Computed values

According to LDA + Kubo-Greenwood on PBEsol geometries, randomly placed Ni atoms on Al sites in Al3Sc (scandium trialuminide) (Pm-3m) (concentration 16% on the aluminum sublattice, 12.0 per 100 sites overall, frozen ions, orientationally averaged) has a ρ_res of 88.8 uOhm cm and a specific residual resistivity of the defects ρ0/c of 7.4 μΩ cm per % of sites.

At the r2SCAN with a full core hole level, an O atom (neighbours Ga at 1.82 Å (which has 4 O), Ga at 1.93 Å (4 O), In at 2.08 Å (5 O); 2.7 Å from the defect) at an O vacancy (charge +2; the missing O was bonded to 2 In and 1 Ga; nearest metals In at 2.0 Å, In at 2.4 Å, Ga at 2.6 Å, Ga at 3.0 Å and Ga at 3.4 Å) in amorphous In-Ga-Zn oxide (In:Ga:Zn = 3:2:1) (1 eV broadening, energy scale calibrated to ZnO's measured peak) (remark: not checked against measurements; a learned potential made the glass) shows a cross section at the 1st of 3 maxima in the O K-edge NEXAFS spectrum of 1.28 Mb, an O K-edge absorption cross section at the 2nd of 3 peaks of 1.01 Mb and an absolute height of the 3rd of 3 oxygen K-edge absorption peaks of 0.36 Mb.

At the r2SCAN ΔSCF on HSE06 geometries level, an O atom (bonded to 1 H at 0.97 Å and 3 Hf at 2.19 to 2.37 Å; bonded to the added H; 1.1 Å into the amorphous HfO2 from the SiO2/HfO2 interface nearest the channel's lower face) at interstitial H (charge +1; 1.2 Å into the amorphous HfO2 from the SiO2/HfO2 interface nearest the channel's lower face) in a stack of HfO2/SiO2 on Si(110) (remark: atoms' shifts narrowly missed their lab check; one small model of the interface; a final state kept from drawing electrons into an empty level; includes this model's interface dipole) shows an O 1s core-level shift relative to the mean binding energy inside the defect-free amorphous SiO2 on the channel's upper face of 1.02 eV.

According to HSE, the (Li(Al)–Hf(Al)) defect complex in AlN (aluminum nitride) (charge 0, spin 1/2, about C1 symmetry, nucleus: N with 4 Al at 1.88 to 1.90 Å, 2.91 Å from the atom with the most spin) has an isotropic hyperfine parameter A_iso of ¹⁴N of 3.01 MHz, a ¹⁴N anisotropic hyperfine constant b (A∥ = a + 2b) of 2.19 MHz, a N↑ − N↓ in the atom's Voronoi cell of 0.037 electrons, a Ns↑ − Ns↓ in the atom's PAW sphere of 0.002 electrons and a p-projected spin magnetization within the atom's PAW sphere of 0.028 electrons.

According to PBE0-D3(BJ) on r2SCAN+rVV10 geometries, the reaction Al-O + H2 → Al-H + H-O of one molecule with one Al-O bond in Al3O3N with an amorphous structure (one representative scissile bond of 1.76 Å making angles of 93° and 137° at O, first shells: 2 O and 2 N around the attacked Al, 3 Al around the leaving O) (remark: the same calculation in r2SCAN+rVV10 missed its lab check on reaction energies; a learned potential made the glass; other bonds change too; the search is unsure in glasses with a metal; the attacked bond doesn't fully break) has a ΔE_rxn (vs. free molecule + empty glass, negative = favourable) of 1.93 eV.

According to HSE, N on O's site with added H near the interface of amorphous Al2O3 on amorphous In3GaZn2O8 (2.4 Å into the amorphous In3GaZn2O8 from interface 1) (remark: one site in one model; a metastable level; the glass itself may hold the carrier; the passivant doesn't stay bonded at the defect; includes a wider rearrangement of the stack; this method missed its lab check) has an Et − Ev (+2/+1), a-In3GaZn2O8 of 2.05 eV.

At the ωB97M-V/C-PCM//B3LYP-D4 level, the cleavage of the Si–N bond of the silicon nitride cluster model Si(NH2)2(OH)-NHSiH3 by HF in aqueous solution (with 6 extra explicit water molecules and 1 M etchant, via an associative route) (remark: this method missed its lab check; in ωB97M-V/SMD it lies below a neighboring minimum, so is no barrier from that side) shows a ΔG_TS6 relative to the separated reactants, H-transfer step, 25 °C of -20.7 kJ/mol.

According to PBEsol on r2SCAN geometries, an extra Co atom in amorphous Si4O5N2 (charge 0, mean over cells' lowest sites) (remark: not checked against measurements; a learned potential made the glass; charge or spin leaves the guest in some cells) has an E_sol (ref. bulk Co) of 2.57 eV and a solution energy relative to an isolated Co atom of -3.25 eV.

At the HSE06 on r2SCAN geometries level, an In atom (bonded to 6 O at 2.11 to 2.34 Å) in amorphous In-Ga-Zn oxide (In:Ga:Zn = 5:1:3) (defect-free, quenched sample 5) (remark: such values missed their lab check, which had only other elements; a learned potential made the glass) shows a ¹¹⁵In quadrupolar coupling constant C_Q of -118 MHz.

At the rev-vdW-DF2 level, SiH2Cl adsorbed on Si-terminated TaSi2(10-12) with 11.8 × 10¹⁴ atoms/cm² of predeposited Si (supercell area of 1.53 nm²) shows a Bader net charge Q_ads of 0.02 e, an adsorption-induced work function change of -0.17 eV and a harmonic ν_max of the adsorbate of 2168 cm⁻¹.

According to HSE, the (Li(i)–Mn(Ga)) defect complex in GaN (gallium(III) nitride) (charge +1, spin 2, about C1 symmetry, nucleus: Ga with 4 N at 1.88 to 2.00 Å and 1 Li at 2.33 Å, 3.39 Å from the atom with the most spin) (remark: the isotropic part lacks core polarization) has a gallium-69 hyperfine parameter along the principal axis of weakest coupling of 20.2 MHz, a middle principal value of A(⁶⁹Ga) by magnitude of 20.5 MHz and a gallium-69 hyperfine parameter along the principal axis of strongest coupling of 24.8 MHz.

At the HSE06 on r2SCAN geometries level, S-substituted AlP (F-43m, 1.56% S occupancy on the P site, 3.8×10²⁰ cm⁻³) (neutral dopants on a regular lattice, r2SCAN cell of the dopant-free crystal, SOC off) (remark: not checked against measurements) shows a VBM energy of the doped crystal relative to the pristine VBM, after alignment at the host cores of -0.022 eV, a VBM spectral weight of 97 %, a S-projected weight of the valence-band edge of 0.3 %, a shift of the conduction band minimum on doping, referenced to the host atomic cores of -0.044 eV, a spectral weight retained by the conduction band edge of 99 % and a percentage contribution of sulfur to the conduction band minimum (CBM) of 1.4 %.